Simulation summary

We ran HSE06 on a sheet of NbO2I and found that its calculated widest band gap in the vicinity of the Fermi level is 2.020 eV and its calculated ε(lowest unoccupied) − ε(highest occupied) is 2.020 eV.
When rhombohedral CsRb2BiF6 in R3 is calculated with HSE06, the calculated widest band gap in the vicinity of the Fermi level is 6.257 eV and the calculated ε(lowest unoccupied) − ε(highest occupied) is 6.257 eV.